Within DFT-PBEsol, the (110) facet of intermetallic NbRuCu (#107) (thickness t = 6.8 Å) is found to have a specific surface energy of 2.21 J m⁻². Vanadium-site Cd (12-fold site) in V₃B₂ (vanadium boride) (#127) (1 out of 18) was studied in SOGGA (remark: doubtful: it includes the strain energy of another functional's geometry), where its substitution energy E_sub equals 3.06 eV. Within DFT-r2SCAN, Pd₂GaS₃ (palladium gallium sulfide) (#8) is found to have an a-axis lattice constant of 6.460 Å, a unit cell dimension b of 11.34 Å, a c lattice constant of 6.632 Å, a crystallographic density Dx of 5.444 g/cm^3, a mean nearest-neighbour distance of 2.275 Å and a β angle of the conventional unit cell of 108.0 deg. Within DFT-r2SCAN, the (001) facet of HfNi₂Te₃ (hafnium nickel telluride) (#12) (thickness t = 21.3 Å) is found to have a specific surface energy of 0.41 J m⁻². The neutral Li interstitial in SnGe₁₅ (tin germanide) (#8) (supercell size: 48 atoms, chemical potential limit: Sn-rich) was studied in DFT-PBEsol (remark: doubtful: it relaxed to a cell whose proportions differ from the given one's by over 8%), where its defect formation enthalpy ΔHf equals -0.07 eV. Ga-site Zn in gallium sesquisulfide (#109) (1 out of 16) was studied in TM (remark: doubtful: it includes the strain energy of another functional's geometry), where its substitution energy E_sub equals 1.46 eV. Within DFT-r2SCAN, a neutral Se interstitial in SrCuMnSe3 (Cmcm) (36-atom cell, from the pure elements) is found to have a defect formation enthalpy ΔHf of 1.39 eV. Within rVV10, a neutral Ge vacancy defect (site 4 of 8) in Ge₈SSe₃Te₄ (#6) (32-atom host supercell, chemical potentials taken from the elemental phases) is found to have a defect formation enthalpy ΔHf of 1.06 eV. Within DFT-PBEsol, Al-site In (site 1 of 3) in intermetallic Y₂IrPt₃Al₄ (#115) (1 out of 16) is found to have a DOS within ~0.4 eV of EF of 0.536 states/eV per atom. Within HSEsol, the (100) facet of Ga₂InP₂Sb (#44) (thickness t = 8.1 Å) is found to have a calculated smallest direct gap of 1.426 eV. The (101) facet of intermetallic Hf₄TiZn₅ (#123) (thickness t = 9.5 Å) was studied in DFT-r2SCAN, where its mean nearest-neighbour distance equals 2.766 Å, its slab thickness between the outermost nuclei equals 8.923 Å and its minimum nearest-neighbour distance equals 2.675 Å. Within DFT-r2SCAN, Nb-site Re in intermetallic NbIr₃ (#221) (1 out of 8) is found to have a DOS within ~0.4 eV of EF of 0.432 states/eV per atom. Within DFT-r2SCAN, a neutral N interstitial in Sc6ZnAl5 (Cmmm) (36-atom cell, from the pure elements) is found to have a defect formation enthalpy ΔHf of -3.00 eV. Within DFT-PBEsol, a neutral P vacancy defect (site 1 of 2) in La₅P₄Sb (#12) (30-atom host supercell, chemical potentials taken from the elemental phases) is found to have a defect formation enthalpy ΔHf of 2.91 eV. Within DFT-HSE06, Yb-site Hf (9-fold site) in intermetallic Yb₅Ag₃ (#69) (1 out of 20) (remark: doubtful: it includes the strain energy of another functional's geometry) is found to have a substitution energy E_sub of 1.85 eV. Ti2Ge (P31m) was studied in DFT-HSE06, where its DOS within ~0.4 eV of EF equals 0.453 states/eV per atom. CrNa₃SiCO₇ (#11) was studied in DFT-PBEsol, where its CBM effective mass equals 1.06 m₀. SnGe₆Se₅Te₂ (#44) was studied in DFT-PBEsol, where its formation energy equals -0.20 eV per atom. Within DFT-PBEsol, Rh substituting for Si in Nb5Si3 (P63/mcm) (1 in 12) is found to have a DOS within ~0.4 eV of EF of 0.703 states/eV per atom. Within DFT-PBEsol, the (100) facet of Sr₂Pd₄P₃ (strontium palladium phosphide) (#119) (thickness t = 4.2 Å) is found to have a specific surface energy of 1.24 J m⁻². Na₆H₂ClF₃ (#8) was studied in DFT-HSE06, where its ΔE_mix vs. P3̄m1 Na₃HF₂ and P3̄m1 Na₃HCl₂ equals 38.88 meV per atom. Within DFT (LDA), vanadium-site In in pyrochlore V₂Y₂O₇ (1 out of 8) is found to have a DOS within ~0.4 eV of EF of 0.431 states/eV per atom, a spin polarization near EF of 93.32 %, a net spin magnetisation per cell of 5.981 μ_B and a largest on-site spin moment of 0.941 μ_B. Within PET-OMat-S (machine-learned potential), intermetallic Ba₃Pd₂Zn₄ (#12) (remark: without LO-TO splitting) is found to have an ω_max(Γ) of 149 cm⁻¹. Within DFT-PBEsol, intermetallic La₅ZrZn₆Sn₆ (#157) (closely spaced dopants) is found to have a DOS within ~0.4 eV of EF of 0.354 states/eV per atom and a defect pairing energy (negative when pairing is favourable) of -0.531 eV.